DFT results

DFT (r2SCAN) predicts that ordered In0.5Ga0.5P0.5As0.5 (Cm) (+2% uniaxial deformation along [001]) has an atomic volume of 24 Å³ per atom.

DFT (PBEsol) predicts that Sc2V3Fe (P63/mmc) has a DOS near EF (about ±0.4 eV) of 1.550 states/eV per atom.

DFT (r2SCAN) gives Ag2 F8 Rh1 Sr1 (I-4m2) (pressurized to 2 GPa) an a-axis lattice constant of 5.459 Å, a lattice parameter c of 10.73 Å, a D_calc of 5.799 g/cm³, a mean NN distance of 2.197 Å, a shortest bond length from Sr to its first coordination sphere of 2.450 Å and a longest Sr bond length in the first coordination shell of 2.450 Å.

DD-RSH-CAM predicts that Br1 Sb1 Te1 (P3m1) has a computed lowest direct band-gap energy E_dir of 1.269 eV and a median ħω of optical transitions of 3.674 eV.